organosilicate glass (SiCOH) with CH2 as a quarter of its bridges (modelled as Si32C16O48H32), reaction Si-C + CH3OH → Si-OCH3 + H-C of one molecule with one Si-C bond, at the bond with the lowest transition state found by rev-vdW-DF2 on r2SCAN+rVV10 geometries (remark: barely checked against measurements; the glass is a bond-switching model; probably about 0.2 eV too low, to judge by coupled cluster on molecules) => reaction barrier measured from the molecule's most stable state beside the bond 1.68 eV
hafnium(III) nitride in Fm-3m, chlorine interstitial migration, at rest Cl takes a site of N and pushes that atom out, at the highest saddle for diffusion in three dimensions, Cl next to 4 N and 4 Hf, host N displaced off the lattice sites by r2SCAN => partial charge on chlorine from Bader analysis -0.80 e, V_Bader(Cl) 13.5 Å3
fluorinated (111) facet of bixbyite In2O3 carrying 3.4 F per square nanometre, ligand transfer F* + SiCl3(CH3) → Cl* + SiFCl2(CH3), which hands Cl to a top In atom (originally bonded to 3 O and 3 F), 1.78 nm² cell by ωB97M-V//r2SCAN+rVV10 (remark: r2SCAN+rVV10 missed its lab check on barriers; the reagent may bind far more strongly at the surface's O) => E_a from the adsorbed state 0.77 eV, overall energy barrier, desorption included (largest energy rise from any state to any later state) 0.77 eV
an extra Cd atom in amorphous Si3N4, charge 0, mean over cells by r2SCAN (remark: not checked against measurements; a learned potential made the glass; the guest binds to a flaw of the glass in some cells; a lower path may be missing) => migration energy barrier to a distance of 10 Å, referenced to the lowest site 5.04 eV
near-interface H interstitial at HfO2 on GaAs(110), 1.9 Å into the GaAs from interface 2, the lower (110) face of GaAs against HfO2, bonded to 1 As + 1 Ga at charge +1, bonded to 1 Ga at charge -1, Fermi level at the VBM of GaAs, against H2 molecules by HSE06 (remark: one site in one model; includes a wider rearrangement of the stack; not converged with the cell's size; not checked against measurements) => E_f (q = -1) 1.85 eV
interstitial O near the interface of amorphous HfO2 on amorphous InGaZn4O7, 1.0 Å into the amorphous InGaZn4O7 from interface 2, bonded to 2 O at charge +2, bonded to 2 Hf + 1 Zn at charge -2 by HSE06 (remark: one site in one model; includes a wider rearrangement of the stack; the defect moves or rebonds away from this site; not converged with the cell's size; its depth differs with its charge; this method missed its lab check) => effective correlation energy U_eff at charge state -1 -1.12 eV
aqueous oxidation of the Si-Sb bond of SiF3-SbH2 (a cluster model of antimony-doped silicon) by peracetic acid, 3 further explicit waters, etchant at 1 mol/L, multistep oxidation by PBE0-D3(BJ)/SMD//B3LYP-D4 (remark: this method missed its lab check; the change with temperature is unreliable) => lg(k/s⁻¹) per bond from Eyring theory at 80 °C and c(etchant) = 1 mol/L 5.0
monoclinic HfO2(001) hydroxylated to 7.6 bridged OH groups/nm², Cl atom (bonded to Cl, and to Hf of the surface; accepting an H bond from O) of intact adsorbed Cl2, coverage 0.95 per nm² by r2SCAN ΔSCF on r2SCAN+rVV10 geometries (remark: its lab check passed, but had no case like this; less sure, as electrons probably drifted into a level that the hole pulls down) => binding energy E_b of the chlorine 2p3/2 level with respect to the vacuum level of the surface without adsorbates (calibrated to one measured line) 205.89 eV
amorphous In-Ga-O with In:Ga = 1:2, O atom (bonded to 3 Ga; 3.88 Å from the defect) at an O vacancy holding one H (charge -1; as H on metal; the missing O was bonded to 1 In and 3 Ga; nearest metals Ga at 1.4 Å, Ga at 2.0 Å, Ga at 2.3 Å, In at 3.1 Å and Ga at 3.3 Å) by r2SCAN (remark: such values missed their lab check; a learned potential made the glass; metals trap two of the electrons, and in HSE06 such forms are almost never as stable as charge +1) => C_Q (e²qQ/h) of ¹⁷O -3.30 MHz, asymmetry η_Q of the quadrupole coupling tensor 0.64
the reaction CCHCCC* → CCHCC* + C* on Al/Ru-terminated RuAl(110) by harmonic transition-state theory on RPBE//rev-vdW-DF2 => 200 °C forward rate constant, log10(k/s⁻¹) 2.1, 300 °C forward rate constant, log10(k/s⁻¹) 4.0, 400 °C forward rate constant, log10(k/s⁻¹) 5.3, log10 of the reverse rate constant in s⁻¹ at 300 °C, per site at unit coverages -0.2
splitting of surface-bound NH3 into surface-bound NH2 and one hydrogen adatom on rhodium (211) precovered with methylcyclopentadienyl at an areal density of 1.7 nm⁻², 1.78 nm² cell by harmonic transition-state theory on r2SCAN+rVV10//rev-vdW-DF2 (remark: the same calculation in rev-vdW-DF2 missed its lab check on clean surfaces' barriers; the layer has a lower arrangement that the search missed; any barrier to entering the layer is left out; the slab's lower magnetic state isn't used) => log10 γ (reaction probability per gas-phase collision with the surface, no blocking by the layer, 300 °C) -0.9
carbon on the oxygen site with added fluorine near the interface of a-Al2O3 on a-InGaZnO4, 1.2 Å into the amorphous InGaZnO4 from interface 1 by HSE06 (remark: one site in one model; its depth differs with its charge; includes a wider rearrangement of the stack; not checked against measurements) => fluorine binding energy (positive when bound, relative to the free atom) for a charge-conserving reaction at q = -1 5.11 eV
Ni2Si in Pnma, Ga on Ni's site, the lowest of the inequivalent sites, rich limits set by the pure elements or spontaneous vacancies, ignoring other compounds by r2SCAN (remark: not checked against measurements) => dissolution energy of Ga from bulk Ga (Ni-rich) 1.61 eV, dissolution energy of Ga from bulk Ga (Si-rich) 0.82 eV
aluminium nitride, complex formed by hydrogen in an interstitial position and a lithium-on-aluminum substitution (H_i–Li_Al), charge +1, spin 1, about Cs symmetry, nucleus: Al with 4 N at 1.87 to 1.90 Å, 1.9 Å from the atom with the most spin, mean of 4 alike by r2SCAN on HSE06 geometries (remark: the ground state is unsure; the isotropic part lacks core polarization) => ²⁷Al isotropic hyperfine coupling constant -13.6 MHz, ²⁷Al dipolar hyperfine coupling b (A_∥ = a_iso + 2b) 0.43 MHz
zinc-blende GaAs in F-43m, S on As's site next to interstitial H, net spin 0 μB at charge +2 and 1 μB at charge +1, in a metastable form at charge +2 by HISS (remark: one charge is never the lowest (negative U); the pair isn't bound at some charges; this method missed its lab check) => (2+/1+) double donor level above the valence band 0.75 eV, (2+/1+) double donor level below the conduction band 0.97 eV
intermediate of the gas-phase ligand exchange Ni(EtCp)2 + AlCl3 → Ni(EtCp)Cl + Al(EtCp)Cl2, triplet, with both the old and the new bonds by PBE0-D3(BJ)//ωB97X-D3(BJ) (remark: not checked against measurements) => enthalpy minus the summed enthalpies of the isolated reactants, all at 298 K -75.6 kJ/mol
gaseous SnH(NH2)2, name: diamidohydridotin by binary-encounter-Bethe (BEB) theory on G0W0 levels//ωB97X-D3(BJ) (remark: this method missed its lab check) => maximum total electron-impact ionization cross section 10.6 Å²
thermal ALD of Ti5Si3 on Si/Ti-terminated Ti5Si3(0001) from Ti(CH3)Cl3, then SiH3CH3, doses: 10 Pa for 2 s then 100 Pa for 10 s, with 5 s purges by a mean-field microkinetic model on optB88-vdW//rev-vdW-DF2 (worse than guessing on published processes) (remark: this model missed its lab check; growth from the precursor alone may be false; the model has no sink for the precursor's carbon, so any that stays limits growth; saturation is unsure, as dense layers rebuild the surface; no growth of Ti5Si3, with solid TiC favoured; that may be false, as this functional puts deposition too far uphill) => net Si deposition per ALD cycle at 100 °C 0.00 atoms/nm², net Ti deposition per ALD cycle at 100 °C 0.00 atoms/nm², net Si deposition per ALD cycle at 200 °C 0.00 atoms/nm², net Ti deposition per ALD cycle at 200 °C 0.00 atoms/nm²
SiO2 on (001)-oriented Si0.75Ge0.25 strained to match the silicon lattice, Ge atom (bonded to 3 Si at 2.42 to 2.59 Å and 1 Ge at 2.43 Å; 3.6 Å from the defect's centre; 6.5 Å into the Si0.75Ge0.25 from the other interface) at a Si vacancy (charge -1; spin moment 1 μB; 8.9 Å into the Si0.75Ge0.25 from the interface) in a stack by PBEsol ΔSCF on HSE06 geometries (remark: atoms' shifts narrowly missed their lab check; one small model of the interface; the alloy is an ordered stand-in; the mean of any spin-split line) => XPS binding-energy shift of Ge 2p from the same atom's defect-free value -0.48 eV
amorphous ZrF4, reaction Zr(C2H5)2* + 2 F* → Zr vacancy + ZrF2(C2H5)2(g) at a top Zr atom (originally bonded to 6 F), 1.39 nm² cell by RPBE//r2SCAN+rVV10 (remark: not checked against measurements; one site of one small amorphous model) => etch product desorption energy 1.39 eV
CH3CH(CH3)OH* → CH3C(CH3)OH* + H* on Cp-precovered Ru(0001) (1.9 Cp/nm²), 1.59 nm² cell by optB88-vdW//rev-vdW-DF2 (remark: the same calculation in rev-vdW-DF2 missed its lab check on clean surfaces' barriers) => intrinsic activation energy of the surface step, from the adsorbed reactant 1.06 eV
CoCl2(10-14) with a single CoCl2 unit added, reaction CoI* + Cl* → CoClI(g) at the added Co atom (originally bonded to 4 Cl), 1.49 nm² cell by rev-vdW-DF2//r2SCAN+rVV10 (remark: not checked against measurements; its electronic state is in doubt) => etch product desorption energy 1.48 eV
single Pd_Al defect in the first atomic layer of RhAl(110) (Al/Rh termination) by rev-vdW-DF2 (remark: this method missed its lab check on pure metals) => Pd_Al defect formation energy with chemical potentials from solid Pd and solid Al 1.95 eV, E_segr from a like site at 4.3 Å depth to this site (negative if exothermic) -0.55 eV
hydroxylated h-La2O3(0001) with 10.0 OH nm⁻², C atom (in C4H10AlO; bonded to H, O and 2 C) of the adsorbed product of the step O-H* + AlMe2(OiPr) → O-AlMe(OiPr)* + CH4, coverage 0.83 per nm² by HSE06 ΔSCF on r2SCAN+rVV10 geometries (remark: not checked against measurements; one of several forms of this termination; the surface is metastable, as it has a lower form; the product may have lower forms; a little less sure, as it converged slowly) => C 1s core-level shift with respect to C bound to H, O and 2 C in gas-phase dimethylaluminum isopropoxide -1.51 eV